Calculated properties

hydroxylated m-HfO2(-111) with terminal and bridging OH coverages of 2.3 and 2.3 nm⁻², surface Hf atom (bonded to 6 O, and to N of the adsorbate; 1.8 Å below the adsorbate-free surface's top heavy atom) beside intact adsorbed tBuNH2, adsorbate coverage of 0.76 per nm² | HSE06 ΔSCF on r2SCAN+rVV10 geometries (remark: its lab check passed, but had no case like this; its calibration, in a metal, may not carry over; less sure for a transition metal in a compound) | core-level Hf 4f7/2 binding energy (from the vacuum level of the adsorbate-free surface, calibrated to one measured line) 21.45 eV
β-Si3N4(0001) with 6.0 F and 6.0 NH per nm², Hf atom (bonded to 4 Cl, and to F of the surface) of intact adsorbed HfCl4, coverage 0.67 per nm² | r2SCAN ΔSCF on r2SCAN+rVV10 geometries (remark: its lab check passed, but had no case like this; its calibration, in a metal, may not carry over; less sure for a transition metal in a compound) | core-level Hf 4f7/2 binding energy (from the vacuum level of the adsorbate-free surface, calibrated to one measured line) 23.15 eV
amorphous Si2N2O with 1.7 NH2, 3.4 OH and 3.4 NH per nm², Hf atom (bonded to 4 O, and to O of the surface) of intact adsorbed Hf(OMe)4, coverage 0.85 per nm² | HSE06 ΔSCF on r2SCAN+rVV10 geometries (remark: its lab check passed, but had no case like this; one small patch, and a learned potential made the glass; the surface is metastable, as it has a lower form; its calibration, in a metal, may not carry over; less sure for a transition metal in a compound) | core-level Hf 4f7/2 binding energy (from the vacuum level of the adsorbate-free surface, calibrated to one measured line) 21.27 eV